Formula, Symmetry, System, Method, Remark, Result
Al2B2N2AsP, P3m1, 3 + 3 superlattice, GGA-PBE, -, hole eff. mass (directional harmonic avg.) 0.327 mₑ
InGaAl2N4, Pm, 1 + 1 superlattice, GGA-PBE, -, effective mass of electrons 0.22 mₑ
molybdenum disulphide, -, "sheet, bilayer, 0° twist, S at the hollow site", PET-OMAD-S+D3(BJ) (machine-learned potential), -, interlayer binding energy of the bilayer 0.857 J m⁻²
Ge4SSe3, Pm, -, GLLB-SC, -, effective mass of electrons 0.26 mₑ
Pt2STe, -, "sheet, bilayer, 180° twist, S on top of Pt", DFT-LDA, doubtful, workfunction 4.82 eV
CrPCl, -, "sheet, two layers, parallel, P over Cl", rev-vdW-DF2, -, net magnetic moment μ 0.67 μ_B/atom
CsSnBrCl2 perovskite, #123, -, LAK, -, effective mass of electrons 0.13 mₑ
barium silver bismuth arsenide Ba2Ag2BiAs, #187, 1:1 superlattice, PET-MAD-S 1.6 (machine-learned potential), -, arithmetic mean of the Voigt and Reuss shear moduli 26.00 GPa; VRH Young's modulus 64.45 GPa; largest normal-mode wavenumber at the simulation cell's Brillouin-zone center 151.2 cm^-1; Poisson's ratio (Voigt–Reuss–Hill average) 0.239; longitudinal sound speed in the polycrystalline material 3.289 km s⁻¹; aggregate shear-wave velocity V_S 1.926 km s⁻¹
WS2, -, sheet, GGA-PBE, -, CBM depth below vacuum 3.60 eV
CrSiMo2N4, #187, 1:1 superlattice, r²SCAN, -, density of states within about 0.4 eV of the Fermi energy 0.484 states/eV per atom
InBSb2, #115, -, GGA-PBE, -, density of states within about 0.4 eV of the Fermi energy 0.192 states/eV per atom
strontium zirconium titanium oxide Sr2ZrTiO6, #123, 2:2 superlattice, rigid-ion Morse (force field), -, atomic volume 13.3 Å^3/atom